Calculations on HgSiSe [Pmn21] with r2SCAN meta-GGA (remark: without LO-TO splitting) yield an ω_max(Γ) of 303 cm-1. With r2SCAN meta-GGA, we obtain for Al2Ga3NSb4 [R3m, No. 160] (remark: without LO-TO splitting) an ω_max(Γ) of 592 cm-1. Calculations on Al2In5As5P2 [R3m, No. 160] with DFT (PBEsol) (remark: without LO-TO splitting) yield an ω_max(Γ) of 373 cm-1. Calculations on Y2ZnIn [Fm-3m] with DFT (PBEsol) (remark: without LO-TO splitting) yield an ω_max(Γ) of 156 cm-1. With HISS, we obtain for Au4Hf [I4/m, No. 87] (remark: without LO-TO splitting) an ω_max(Γ) of 142 cm-1. Calculations on ordered Ba0.25Ca0.75O [P4/mmm, No. 123] with HSE06 hybrid DFT (remark: without LO-TO splitting) yield an ω_max(Γ) of 513 cm-1. Calculations on V2TiZr3C6 [P3m1, No. 156] with DFT (PBEsol) (remark: without LO-TO splitting) yield an ω_max(Γ) of 699 cm-1. With r2SCAN meta-GGA, we obtain for CdSrBaP2 [Cmc21, No. 36] (remark: without LO-TO splitting) an ω_max(Γ) of 260 cm-1.